PBE0 gives hP12-WB2 (space group P63/mmc, hexagonal) an elastic constant C33 of 794 GPa, an elastic constant C44 of 260 GPa and an elastic constant C66 of 260 GPa.

RPBE gives cubic Sc2O3 (space group Ia-3, cubic) an elastic constant C33 of 252 GPa, an elastic constant C44 of 79.4 GPa and an elastic constant C66 of 79.4 GPa.